Simulation summary

reaction of adsorbed acac with adsorbed O to give adsorbed CH₃C(O)CHC(CH₂)O and OH on Mo(111), acac: acetylacetonate / harmonic transition-state theory on optB88-vdW//rev-vdW-DF2 (remark: the same calculation in rev-vdW-DF2 missed its lab check on barriers) / log10 of the forward rate constant in s⁻¹ at 200 °C, per site at unit coverages: 4.9 / log10 of the forward rate constant in s⁻¹ at 300 °C, per site at unit coverages: 6.2 / log10 of the forward rate constant in s⁻¹ at 400 °C, per site at unit coverages: 7.1 / log10 of the reverse reaction rate per site in s⁻¹ at unit coverages and 300 °C: 7.8